Computed values

The band of the Si-O stretch of OH bonded to Si (the higher in wavenumber of 2 such; one mode per cell) at the reacting site after the step O-H* + O-Hf(OH)3* → (O)2Hf(OH)2* + H2O (earlier: HfCl4 binds at O-H and loses Cl as HCl, then H2O replaces the grafted group's Cl with OH, releasing HCl (three times)) on amorphous SiO2 surface model (OH coverage = 4.1 nm⁻²) (cell covering 1.5 square nanometres) was studied in r2SCAN+rVV10 (remark: not checked against measurements; one small patch, and a learned potential made the glass; the product may have lower forms), where its infrared intensity (per cell, field normal to the surface) equals 46 km/mol.